Within r²SCAN+rVV10, zb-Al0.75Sc0.25N:Y with Y on 16.7% of cation sites (stress-free, Al28Sc12Y8N48 SQS supercell, one configuration) (remark: not checked against measurements) is found to have an energy relative to the wurtzite phase of 127.2 meV per formula unit.

Within r²SCAN+rVV10, a vacuum-separated HfO2 (100) slab containing 6 cation layers and constructed from the monoclinic structure (space group P21/c) (HCl coverage of 1 per 27 Å² on each side) (remark: not checked against measurements) is found to have a surface energy per unit area (mean of both faces, relative to the crystal and free HCl at 0 K) of 0.90 J m-2, an E_rel w.r.t. monoclinic P21/c bulk and HCl(g) at 0 K of 255.6 meV per cation and an average adsorption energy E_ads per HCl molecule, referenced to the clean slab (negative if favourable) of -2.205 eV.

An In atom (neighbours O at 2.08, 2.09, 2.21, 2.22, 2.23 and 2.34 Å; nearest metal In at 3.14 Å; 4.95 Å from the defect) at an O vacancy (charge +1; the missing O was bonded to 3 Ga; nearest metals Ga at 1.9 Å, Ga at 2.1 Å, Ga at 2.3 Å, Ga at 3.3 Å and In at 3.4 Å) in amorphous In-Ga oxide (In:Ga = 1:1) was studied in LAK on r²SCAN geometries (remark: a learned potential made the glass; the structure isn't a minimum in HSE06; it may ionize in a larger cell; this form is never the stable one in HSE06), where its N_s↑ − N_s↓ in the atom's PAW sphere equals 0.004 electrons, its α minus β p-electron population in the atom's PAW sphere equals 0.003 electrons and its spin-up minus spin-down d occupation in the atom's PAW sphere equals 0.001 electrons.

a freestanding rutile-type GeO2 (P42/mnm) nanosheet with (110) faces and a thickness of 4 cation layers (2×1 cell, with 2 × (O replaced by 2 F) on each face per 36 Å² cell) was studied in r²SCAN+rVV10 (remark: not checked against measurements), where its tensile (+) or compressive (−) surface stress along the cell's 5.75 Å axis equals -1.18 N/m, its surface stress perpendicular to the 5.75 Å cell edge (tensile positive) equals 3.22 N/m and its magnitude of the shear component of the surface stress along the 5.75 Å axis equals 0.00 N/m.

Within r²SCAN+rVV10, tetragonal (P42/nmc) HfO2 doped with 12.5 at.% Ti (cation basis) (film constrained in plane to the (111) net of the polar phase, biaxially strained by -2%, own lowest-energy orientation, alloy modeled by one Hf28Ti4O64 SQS) (remark: the tetragonal cell is distorted, and is tetragonal only on average; the atoms moved further after the cell was relaxed, which leaves some stress) is found to have a mass density ρ of 9.857 g/cm³ and an effective polar-mode frequency of 233 1/cm.

The band of the bend of OH bonded to Si (mixed with the antisymmetric Si-O stretch of O bonded to two Si; the 2nd highest in wavenumber of 3 such; one mode per cell) at the reacting site before the step O-H* + O-SiMe2(NMe2)* → (O)2SiMe2* + HNMe2 (earlier: SiMe2(NMe2)2 binds at O-H and loses NMe2 as HNMe2) on amorphous SiO2 surface carrying 4.1 × 10¹⁴ OH/cm² (supercell cross-section 1.5 nm²) was studied in r²SCAN+rVV10 (remark: one small patch, and a learned potential made the glass), where its share of the assigned vibration in the band equals 62 %.

Within r²SCAN+rVV10, CH4 adsorbed on bare β-Ga2O3(010) (coverage 0.73 per nm², intact) (remark: the surface is metastable, as it has a lower form) is found to have an adsorption energy E_ads (negative = exothermic) of -0.38 eV.

Within HSE06, Cu on Ta's site in Ta3N5 (space group Cmcm) (on the 8f site with 6 N neighbours at a mean 2.09 Å) (remark: less sure for a partly filled d or f shell; a charge may not be stable; this method missed its lab check) is found to have a trap level E_t − E_v (3-/4-) of 2.24 eV and a trap depth E_c − E_t (3-/4-) of 0.03 eV.

V_O + 2 H near the a-Al2O3/a-InGa3Zn2O8 interface (within non-crystalline Al2O3, 5.2 Å from interface no. 1) was studied in HSE06 (remark: one site in one model; one charge is only metastable; this method missed its lab check), where its ε(+2/+1) − E_VBM, a-InGa3Zn2O8 equals 5.81 eV and its ε(+2/0) − E_VBM, a-InGa3Zn2O8 equals 3.92 eV.

the gas-phase reaction TeH(NCO) → TeH + NCO was studied in a collision-limit estimate on PBE0-D3(BJ) (remark: not checked against measurements; spin-orbit coupling is treated only roughly), where its upper-limit estimate of log10(k_∞ / s⁻¹) at T = 200 °C equals -9.6, its upper-limit estimate of log10(k_∞ / s⁻¹) at T = 300 °C equals -5.0 and its upper-limit estimate of log10(k_∞ / s⁻¹) at T = 400 °C equals -1.7.

Within PW6B95-D3(BJ)//ωB97X-D3(BJ), the vapor-phase conversion of MoI4 into MoH(NH2)I4 via NH3 oxidative addition (remark: the same calculation in ωB97M-V missed its lab check on activation energies) is found to have an activation enthalpy ΔH‡ at 298 K for the triplet pathway from isolated reactants of 176.7 kJ mol⁻¹.

A Ga atom (bonded to 4 O; 3.04 Å from the defect) at an O vacancy holding one H (charge -1; as H on metal; the missing O was bonded to 2 In and 1 Ga; nearest metals In at 1.8 Å, Ga at 2.1 Å, In at 2.4 Å, In at 3.5 Å and Ga at 3.5 Å) in a-InGaZnO4 (cooling rate 270 K/ps) was studied in LAK on r²SCAN geometries (remark: such values missed their lab check; a learned potential made the glass; it may ionize in a larger cell; metals trap two of the electrons, and in HSE06 such forms are almost never as stable as charge +1; the sign means little, as η is near 1), where its ⁷¹Ga quadrupole coupling constant (C_Q) equals -15.1 MHz.

Within RPBE, Si on Rh's site in RhAl (space group Pm-3m) (remark: not checked against measurements) is found to have a ΔE_f relative to the most stable Si site (Rh-rich limit set by E_f = 0 for a native defect) of 3.93 eV, a ΔE_f relative to the most stable Si site (Al-rich limit set by E_f = 0 for a native defect) of 0.90 eV and a formation energy relative to the most stable Si site, at the midpoint of the chemical potential range of 2.41 eV.

N/Pt(111) adlayer system with atomic N (cell cross-section 1.29 nm^2) was studied in harmonic free energies on rev-vdW-DF2 (remark: rough, and ignores reactions), where its equilibrium θ under N2 (10 Pa, 200 °C) equals 0.0 per nm², its equilibrium θ under N2 (10 Pa, 300 °C) equals 0.0 per nm² and its equilibrium θ under N2 (10 Pa, 400 °C) equals 0.0 per nm².

Ga on Si's site next to S on Si's site in diamond cubic Si (space group Fd-3m) (charge +1, atom: S with 3 Si at 2.36 Å and 1 Ga at 2.64 Å, part of the defect) was studied in PBEsol ΔSCF on r²SCAN geometries (remark: such values missed their lab check, which had only other elements; one k-point can split like atoms by about 0.3 eV; less sure, as charge may have moved towards the hole), where its S 2p XPS chemical shift vs. S on the Si site (q = 0) equals 0.77 eV.

P_Si–H_i in 4H-SiC (Si_h site, net magnetic moment 1 μB at q = +1 and 0 μB at q = 0, not the lowest-energy form but a metastable one at q = 0) was studied in DD-r²SCAN (remark: one charge is never the lowest (negative U); such values missed their lab check), where its PL FWHM (0 K, electron capture, initial charge +1) equals 0.40 eV and its PL FWHM (0 K, hole capture, initial charge 0) equals 0.46 eV.